First-principles data

1. Be2Sn2P3Bi (space group C2): DFT (PBEsol) (remark: without LO-TO splitting) maximum zone-center phonon frequency (no LO-TO splitting) 576 1/cm
2. Ba2Ag5YSe5S (space group Cm): SevenNet-0 (machine-learned potential) (remark: without LO-TO splitting) maximum zone-center phonon frequency (no LO-TO splitting) 209 1/cm
3. Hg3Te2I2 (space group I2_13): SevenNet-l3i5 (machine-learned potential) (remark: without LO-TO splitting) maximum zone-center phonon frequency (no LO-TO splitting) 156 1/cm
4. Ti2MoZn3 (space group P4/mmm): SevenNet-0 (machine-learned potential) (remark: without LO-TO splitting) maximum zone-center phonon frequency (no LO-TO splitting) 263 1/cm